Calculated properties

DFT (r2SCAN) run on HfO2 (100) (P4_2/nmc), 5.4 Å thick layer finished: electron affinity = 1.98 eV; vs experiment: HfO2 (phase not stated): electron affinity 2.7 eV
DFT (PBEsol) run on cubic SrCl2 (111), 16.0 Å thick layer finished: ionization energy = 7.23 eV
DFT (PBE) run on YInN2 (001) (I4_1/amd), 4.7 Å thick layer finished: work function = 3.78 eV
DFT (PBE) run on LaAgO2 (R-3m), substitutional barium on the lanthanum site (Ba_La), 1 of 7 replaced finished: lattice constant a = 3.874 Å, lattice constant c = 18.59 Å, mean distance from the doped site to its 6 nearest neighbours = 2.669 Å, change in volume per atom = 2.201 %
DFT (PBE) run on L12 PtNi3 (remark: doubtful) finished: mean Fermi velocity = 2.364 10⁵ m/s
SevenNet-0 (machine-learned potential) run on ScTaO4 (C2/c), (010) surface, 16.2 Å film finished: surface energy = 0.87 J/m2
DFT (PBE) run on L10 NiCu (P4/mmm) finished: lattice constant a = 2.506 Å, lattice constant c = 3.604 Å
WC run on TaMoCN (P-6m2) finished: density of states within about 0.4 eV of the Fermi level = 0.436 states/eV per atom
DFT (PBE) run on In5GaPSb2As3 (Cm) finished: energy of formation = -0.19 eV/atom
DFT (PBE) run on InAlO3 (Cm) finished: volume = 11.6 Å³/atom
DFT (PBEsol) run on TaN (10-10) (P6_3/mmc), 10.0 Å thick layer finished: surface energy = 2.41 J/m2
DFT (PBE) run on BaGa2 (P4/nmm) finished: density of states within about 0.4 eV of the Fermi level = 0.311 states/eV per atom